At the rev-vdW-DF2 level, the formation of CH3C(CH2)(CH3)NH2* and H* from (CH3)3CNH2* on the Rh(111) slab with EtCp preadsorbed at a surface density of 1.9 nm⁻² (1.57 nm² cell) shows a d(C–H) at the transition state for the bond being cleaved of 1.54 Å, a rigid-slab imaginary frequency at the first-order saddle point, given as a positive number of 949 cm-1, a Bader charge on the adsorbate in the transition state (net) of 0.06 e and a zero-point energy contribution to the forward activation barrier of -0.14 eV.